Calculated properties

tetragonal NiPdGe (P4/nmm, #129), at the r2SCAN equilibrium geometry by r2SCAN with spin–orbit coupling + Boltzmann transport with a constant mean free path (remark: not checked against measurements) → Δρ_⊥/ρ_0 (orbital, averaged over three axes, Bλ = 100 T·nm) 1.4 %, Δρ_⊥/ρ_0 (orbital, averaged over three axes, Bλ = 1000 T·nm) 51 %, longitudinal Lorentz-force magnetoresistance Δρ/ρ_0 (three-axis mean, B × mean free path = 100 T nm) 0.93 %, longitudinal Lorentz-force magnetoresistance Δρ/ρ_0 (three-axis mean, B × mean free path = 1000 T nm) 30 %